DFT results

compound, symmetry, case, method, remark, result
Cd3Hg3S2Se4, P1, -, DFT-r2SCAN, -, formation energy referenced to the Cc phases of Cd3SSe2 and Hg3SSe2 0.897 meV/atom
Sr2BiF2 (strontium bismuth fluoride), -, "thin film exposing the (101) face, ~8 Å thick, indexed on the ordered crystal's axes", DFT-r2SCAN, doubtful, vacuum work function 2.10 eV
TiIrPdCu, F-43m, "(110) surface, 10.7 Å film", DFT-HSE06, -, calculated energy band gap 0.00 eV
tetragonal CsCo2P2 (cesium cobalt phosphide), "I4/mmm, tetragonal", "(100) surface, 7.3 Å thick film", DFT (LDA), -, vacuum work function 3.71 eV